## m-HfO₂, H–N complex (Hᵢ–N_O), O site with Hf coordination number 3 and average bond distance 2.08 Å, supercell moment 1 μB for charge +3, 0 μB for charge +2, metastable atomic arrangement for charge +2
r2SCAN meta-GGA results
remark: one charge is never the lowest (negative U); it has rearranged away from the named sites; the pair isn't bound at some charges; the host also self-traps holes; such energies were too low in their lab check
vertical absorption energy for exciting a valence band electron to the defect at charge +3: 2.42 eV

## rock-salt TaC (Fm-3m), Mn on Ta's site
DFT (PBEsol) results
remark: it may have changed its form; not checked against measurements
formation energy shift under -2% in-plane biaxial strain on (001): -334 meV
formation energy shift under +2% in-plane biaxial strain on (001): 150 meV

## hydroxylated rutile SnO2(110), with 4.7 terminal OH and 4.7 bridging OH per nm², surface O atom (bonded to Sn, and to Mo of the adsorbate; 0.1 Å above the adsorbate-free surface's top heavy atom) beside the adsorbed product of the step O-H* + MoO2Cl2 → O-MoO2Cl* + HCl, 0.78 nm⁻² coverage
r2SCAN on r2SCAN+rVV10 geometries results
remark: the product may have lower forms
Bader atomic charge q(O) in the electronic ground state: -1.11 e
final-state partial charge on O from Bader analysis, including the charge of the core hole: -0.70 e

## amorphous Ta₂O₅ surface bearing 4.7 OH groups per nm², reaction O-H* + O-Hf(NMe2)3* → (O)2Hf(NMe2)2* + HNMe2 (later ligand exchange; following O-H* + Hf(NMe2)4 → O-Hf(NMe2)3* + HNMe2; the grafted Hf is bonded to one O and one OH of the surface), surface supercell of 1.27 nm²
r2SCAN+rVV10 results
remark: one patch of a glass that a learned potential made; the initial surface has a lower form
ZPE correction to the reaction energy, with separated products as the final state: 0.03 eV